{"compound": "Ba2Mg", "space_group": "I4/mcm", "method": "MACE-MPA-0 (machine-learned potential)", "volume [Å³/atom]": 50.4}
{"compound": "Sn3SiO8", "space_group": "R-3", "system": "Bi substituting for Sn, 1 in 6", "method": "PBE", "remark": "doubtful: the moment doesn't fit the electron count, so bands are partly filled on this k-mesh", "net spin moment of the cell [μB]": 0.873, "largest spin moment on one atom [μB]": 0.163}
{"compound": "2H-WTe2", "space_group": "P63/mmc, No. 194", "system": "two-dimensional (2D) nanosheet, thickness 1 layer", "method": "rVV10", "ionization potential [eV]": 4.82}
{"compound": "(110) HfSiO4 surface", "space_group": "I41/amd, No. 141", "system": "slab thickness = 7.0 Å", "method": "LDA", "remark": "doubtful: it includes the strain energy of another functional's geometry", "surface energy [J/m2]": 1.78}